We ran evGW@r2SCAN on CdScAlSe2Te2 (C2) and found that its calculated E_gap is 2.8 eV. We ran MACE-MPA-0 (machine-learned potential) on Ti2CrMo intermetallic (#123) and found that its lowest zone-center optical phonon frequency (negative if imaginary) is 137.9 cm^-1. When Ti3Cu4 intermetallic (#139) (biaxially strained by +2.4% in the (001) plane) is calculated with DFT-r2SCAN, the ε_⊥ (normal to the (001) plane) is -2.055 %. When sodium lithium tin chloride (NaLiSn4Cl10) (#97) (P = 4 GPa) is calculated with PET-MAD-S 1.6 (machine-learned potential), the volume per atom is 23 Å3/atom. We ran DFT-r2SCAN on cesium palladium mercury bromide (Cs2PdHgBr6) (#139) (uniaxially strained by -1% along [100]) and found that its E_strained − E_unstrained is 0.219 meV per atom and its uniaxial tensile stress (negative in compression) is -0.178 GPa. When Ti4SiC3 (P63/mmc) is calculated with DFT-r2SCAN, the density of electronic states g(E) within roughly 0.4 eV on either side of the Fermi level is 0.265 states/eV per atom. We ran DFT-r2SCAN on strontium ruthenium oxide (Sr3RuO6) (#12) (uniaxially strained by -1.5% along [100]) and found that its calculated E_gap is 0.0 eV. We ran DFT-r2SCAN on CoSnTe (P21/c) and found that its threshold energy for strong absorption (10 per micrometer) is 0.875 eV, its spectral reflectance at 589 nm is 51.52 %, its real refractive index (589 nm) is 4.682, its extinction coefficient at 589 nm is 2.519, its real refractive index (193 nm) is 1.104 and its extinction coefficient at 193 nm is 2.350.